Calculated properties

crystal; symmetry; system; method; remark; result
CaSr6Ba2 (100) surface; C2/m, #12; 12.6 Å thick; r²SCAN+SOC; doubtful; density of electronic states g(E) within roughly 0.2 eV on either side of the Fermi level 1.501 states/eV per atom
Ag3Co4Ir (11-20) surface; P3m1, #156; 5.3 Å thick; r²SCAN+rVV10; -; "density of electronic states g(E) within roughly 0.2 eV on either side of the Fermi level 0.660 states/eV per atom; spin polarization P close to the Fermi level -47.59 %; max. atomic spin moment m_s 2.163 μB"